Simulation summary

DFT (PBEsol) run on HfN₂Zr (C2/m) finished: energy of formation = -2.0 eV/atom
DFT-LDA run on Ge₂N₄O₂PbSi (P1) (remark: doubtful: it includes the strain energy of another functional's geometry) finished: energy of formation = -0.8 eV/atom
DFT (PBEsol) run on HgP4 (P21/c) finished: energy of formation = 0.0 eV/atom
DFT-LDA run on Hf₂SSe₃, 2D form finished: energy of formation = -1.4 eV/atom